First-principles data

1. C2H6 adsorbed on bare Cu(100), coverage 0.99 per nm², intact: r2SCAN+rVV10 closest bonding distance of adsorbate H to surface Cu 2.31 Å, largest C-H bond length change upon adsorption 0.011 Å, largest-magnitude change in C-C bond length on adsorption (signed) -0.004 Å
2. amorphous InZnO_x (In/Zn = 2/1), In atom (bonded to 5 O at 2.07 to 2.23 Å), quenched, defect-free, sample ID 6: r²SCAN (remark: such values missed their lab check, which had only other elements; a learned potential made the glass) ¹¹⁵In nuclear quadrupole coupling constant (C_Q) -206 MHz, electric-field-gradient (EFG) asymmetry η 0.51
3. the reaction Mo(CH2CHCHCH2)3* → Mo(CH2CHCHCH2)2(CH2CHCHCH)* + H* on Mo(110) precovered with 1.7 CH2CHCHCH2 per nm², 1.75 nm² cell: harmonic transition-state theory on rev-vdW-DF2 (remark: this method missed its lab check on clean surfaces' barriers; any barrier to entering the layer is left out; may be too fast, as any rise to the separated fragments isn't counted) log₁₀ of the reaction probability per gas-surface collision at 300 °C, without blocking by the layer 0.0
4. GaN(10-10) with one F on each top Ga and one H on each top N, after 3.0 N per nm² are each replaced by 3 F, reaction N(surface) + 3 HF(g) → 3 F(surface) + NH3(g), surface unit cell of 0.99 nm²: RPBE//r2SCAN+rVV10 (remark: not checked against measurements; a rebuilt layer, which a real surface needn't reach) cumulative average reaction energy up to this coverage, starting from zero -0.64 eV, coverage-averaged reaction energy, 2.0 nm⁻² → this coverage -0.69 eV
5. cubic scandium oxide in Ia-3, vanadium-for-Sc substitution, 24d Wyckoff site with 6 oxygen neighbors, average site–O distance 2.12 Å: r2SCAN with HSE06 band edges (remark: less sure for a partly filled d or f shell; the host's gap may be too narrow; this method missed its lab check) transition level ε(+/2+) measured from the VBM 2.11 eV, transition level ε(+/2+) measured down from the CBM 3.58 eV, transition level ε(0/+) measured from the VBM 2.81 eV, donor ionization energy (0/+) 2.88 eV, acceptor ionization energy (-/0) 4.42 eV, transition level ε(-/0) measured down from the CBM 1.27 eV
6. amorphous GaZnO_x (Ga/Zn = 2/1), O atom (bonded to 2 Ga and 1 Zn; 3.18 Å from the defect) at interstitial H (charge -1; as H on metal; nearest metals Zn at 1.7 Å, Ga at 1.7 Å, Ga at 2.8 Å, Ga at 3.0 Å and Ga at 3.4 Å): r²SCAN (remark: not checked against measurements; a learned potential made the glass; usually not the lowest form at this charge; without the cell's charged background, about 0.2 eV higher per unit of positive charge; with the core hole its sign may differ) O 1s BE shift (initial state only) vs. mean O BE of the defect-free film 0.12 eV, O 1s binding energy shift without final-state effects, relative to the same atom in the absence of the defect -0.15 eV
7. Si(OSiH3)(OH)2-OSiH3 (SiO2 cluster model) + H2O at TS1 of aqueous Si-O bond cleavage, 1 further explicit water, in pure water, associative path; at this point: Si-O forms and 2 H transfers: ωB97M-V/SMD//B3LYP-D4 WBI(Si–O_leaving) 0.52, net atomic charge of the silicon centre from intrinsic atomic orbitals 1.87 e, leaving O atom charge (IAO) -0.90 e, Wiberg bond index of the forming Si–O bond 0.57
8. S diffusion along the coincidence interface of Ir(111) with N-terminated wurtzite AlN(000-1), 4:3 coincidence cell, rotation angle 30°, AlN strained by 1% and 1%: r²SCAN (remark: this method missed its lab check; an idealized interface) segregation energy, E_seg, with respect to the most stable bulk site in Ir (negative for attraction) -2.43 eV
9. scandium trialuminide in Pm-3m, iridium atoms randomly occupying aluminum lattice sites, 12.0 defects per 100 lattice sites, i.e. 16% of the Al sublattice: PBEsol typical Ir–Ir NN distance 2.97 Å, typical dNN(Ir→Sc) 2.80 Å, typical dNN(Ir→Al) 2.68 Å, typical Sc–Sc NN distance 3.98 Å, typical dNN(Sc→Al) 2.80 Å, typical Al–Al NN distance 2.75 Å
10. (V_O + F) near the interface of amorphous SiO2 with overlying monoclinic HfO2(001), d = 1.5 Å from interface 1 into m-HfO2: HSE06 (remark: one site in one model; not checked against measurements) binding energy (positive if bound) relative to interstitial F 3.4 Å into the monoclinic HfO2 (Fermi level at the CBM of monoclinic HfO2) 1.82 eV
11. substitutional fluorine impurity (F_O) in an amorphous oxide of In and Zn in the atomic ratio 5:1, at the oxygen site bound to zinc at 1.86 and 1.98 Å and to indium at 2.04 Å before defect formation: HSE06 (remark: a learned potential made the glass; not checked against measurements; one site in one model) Fermi level, counted upwards from the conduction band minimum, at which the ion takes two electrons and parts into a neutral O vacancy and a distant ion (charge +1) 0.41 eV
12. the reaction cyclo[CCCH2CCHCHCHCH]* → CH2CCHCHCHCHCC* on Al/Cu-terminated θ-CuAl2(101): RPBE//rev-vdW-DF2 activation energy (Ea) relative to the adsorbed reactant state 1.10 eV
13. α-bismuth selenide, C_i defect: r2SCAN+rVV10 with HSE06 band edges (remark: a lower state may be missing; a charge may not be stable; this method missed its lab check on levels) zero-phonon line (ZPL) for hole capture at q = +3 0.41 eV, structural relaxation energy after a defect of charge +3 captures a hole 0.29 eV, avg. phonon energy (h⁺ capture at q = +3) 23 meV, lower bound on the Huang–Rhys factor S for hole capture in charge state +3 12.6, ΔEb (classical, nonradiative hole capture, q = +3) 0.01 eV
14. SiO2 on the polar faces of Al0.25Ga0.75N, Al atom (bonded to 1 O at 1.80 Å and 3 N at 1.85 to 1.88 Å; bonded to the added O; 1.5 Å into the Al0.25Ga0.75N from the interface at the N face (000-1) of Al0.25Ga0.75N) at an N dangling bond (backed by two Ga and one Al) with O in place of the N (charge 0; 1.1 Å into the Al0.25Ga0.75N from the interface at the N face (000-1) of Al0.25Ga0.75N) in a stack: PBEsol ΔSCF on HSE06 geometries (remark: atoms' shifts narrowly missed their lab check; one small model of the interface; the frozen core made Al's shifts 12% off in test molecules) defect-induced shift in the Al 2p binding energy of the same atom 0.21 eV, Al 2p core-level shift in the initial-state approximation, with respect to the same atom in the absence of the defect 0.16 eV, screening part of the defect-induced Al 2p core-level shift (same atom, with vs. without the defect) 0.05 eV
15. fluorinated (-111)-oriented slab of monoclinic HfO2 with 18.3 × 10¹⁴ fluorine atoms per cm², reaction Hf* + 4 F* + 4 SiBr4(g) → Hf vacancy + HfBr4(g) + 4 SiFBr3(g) at a top Hf atom (originally bonded to 6 F; already out on the surface, 6.3 Å from its lattice site), on a reconstructed surface, cell area 1.31 nm²: HSE06-D3(BJ)//r2SCAN+rVV10 (remark: r2SCAN+rVV10 missed its lab check on which materials etch; the surface has many rebuilt forms, and lower ones may exist; the surface is metastable, as it has a lower form) overall reaction energy, normalised to the number of atoms removed 1.26 eV
16. amorphous In-Ga-Zn-O (In:Ga:Zn = 2:3:1), O atom (bonded to 1 In and 2 Ga; 2.71 Å from the defect) at an O vacancy with one H 3.0 Å away (charge -1; as H on metal; the missing O was bonded to 2 Ga and 1 Zn; the metals nearest to the vacant site are Zn at 1.8 Å, In at 2.0 Å, In at 2.5 Å, Ga at 3.3 Å and Ga at 3.5 Å): HSE06 on r2SCAN geometries (remark: such values missed their lab check; a learned potential made the glass; metals trap two of the electrons, and in HSE06 such forms are almost never as stable as charge +1; includes a lasting rearrangement of the glass) ¹⁷O quadrupole coupling C_Q (eQV_zz/h) 4.94 MHz